First-principles data

Zr4Nb2Au3C3 [C2/c]
functional: DFT (r2SCAN)
DOS(E_F): 0.57 per eV per atom

Sr2Au2In3 [C2/m]
functional: DFT (r2SCAN)
DOS(E_F): 0.52 per eV per atom

La-Cu-In compound LaCuIn₆ [P4/mmm, No. 123]
functional: DFT (r2SCAN)
DOS(E_F): 0.29 per eV per atom

Pd₂La₂GeAs [P6̄m2, No. 187]
functional: DFT (r2SCAN)
DOS(E_F): 0.52 per eV per atom

vanadium aluminum phosphide V₆AlP [Pm3̄, No. 200]
functional: DFT (r2SCAN)
DOS(E_F): 1.11 per eV per atom

indium rhodium oxide In₂Rh₂O₇ [Fd3̄m, No. 227]
functional: DFT (r2SCAN)
DOS(E_F): 0.38 per eV per atom

Zr₆C₂N [P4₂/mnm, No. 136]
functional: DFT (r2SCAN)
DOS(E_F): 0.65 per eV per atom

Ca-La-Ag compound CaLa₂Ag₂ [P4/mbm, No. 127]
functional: DFT (r2SCAN)
DOS(E_F): 1.32 per eV per atom

calcium magnesium phosphide CaMgP [I4/mmm, No. 139]
functional: DFT (r2SCAN)
DOS(E_F): 0.089 per eV per atom

La-Cu-Bi compound La₁₂Cu₅Bi [Immm, No. 71]
functional: DFT (r2SCAN)
DOS(E_F): 0.90 per eV per atom

MnMgSbO₆ [P3̄1c, No. 163]
functional: r²SCAN+U
DOS(E_F): 0.48 per eV per atom

zirconium manganese phosphide Zr₂Mn₄P₃ [P6̄2m, No. 189]
functional: DFT (r2SCAN)
DOS(E_F): 0.44 per eV per atom

Y-Fe-Ga compound Y₂FeGa₈ [P4/mmm, No. 123]
functional: DFT (r2SCAN)
DOS(E_F): 0.33 per eV per atom

manganese scandium indium sulfide MnScInS₄ [Imma, No. 74]
functional: DFT (r2SCAN)
DOS(E_F): 0.009 per eV per atom

Y2MnSn2 [C2/m]
functional: DFT (r2SCAN)
DOS(E_F): 0.30 per eV per atom

La-Mg-Ru compound La₂Mg₂Ru [C2/c, No. 15]
functional: DFT (r2SCAN)
DOS(E_F): 0.89 per eV per atom

ordered YIn₁.₅Ga₁.₅ [Pmmm, No. 47]
functional: DFT (r2SCAN)
DOS(E_F): 0.40 per eV per atom

Cr3MnRh4 [I4/mmm]
functional: DFT (r2SCAN)
DOS(E_F): 0.99 per eV per atom

Ca-Au-Zn-Sn compound Ca₂Au₄Zn₃Sn [P4̄m2, No. 115]
functional: DFT (r2SCAN)
DOS(E_F): 0.41 per eV per atom

Sc-Mg-In compound Sc₃Mg₃In₂ [Amm2, No. 38]
functional: DFT (r2SCAN)
DOS(E_F): 0.44 per eV per atom

Hf3ZrBN3 [Pm-3m]
functional: DFT (r2SCAN)
DOS(E_F): 0.26 per eV per atom

TcPaPO [P4/nmm, No. 129]
functional: DFT (r2SCAN)
DOS(E_F): 0.40 per eV per atom

Y-Ti-Ru compound YTiRu₂ [P4/mmm, No. 123]
functional: DFT (r2SCAN)
DOS(E_F): 0.40 per eV per atom

Fe-Zn compound FeZn₄ [I4/m, No. 87]
functional: DFT (r2SCAN)
DOS(E_F): 0.38 per eV per atom

Sc2ON [C2/c]
functional: DFT (r2SCAN)
DOS(E_F): 0.25 per eV per atom

Pd₈Si₂Se [C2/m, No. 12]
functional: DFT (r2SCAN)
DOS(E_F): 0.32 per eV per atom

tungsten aluminum boride WAlB [Cmcm, No. 63]
functional: DFT (r2SCAN)
DOS(E_F): 0.19 per eV per atom

scandium molybdenum boride ScMo₃B₄ [Amm2, No. 38]
functional: DFT (r2SCAN)
DOS(E_F): 0.35 per eV per atom

Mg-Hf-Zn compound MgHfZn₁₁ [C2/m, No. 12]
functional: DFT (r2SCAN)
DOS(E_F): 0.22 per eV per atom

Pd-Au-Ga compound PdAu₂Ga₈ [C2/m, No. 12]
functional: DFT (r2SCAN)
DOS(E_F): 0.31 per eV per atom

Ca-Mg-Sn compound CaMg₁₄Sn [Amm2, No. 38]
functional: DFT (r2SCAN)
DOS(E_F): 0.42 per eV per atom

Zr-Au-Zn compound Zr₂Au₃Zn₃ [R3m, No. 160]
functional: DFT (r2SCAN)
DOS(E_F): 0.21 per eV per atom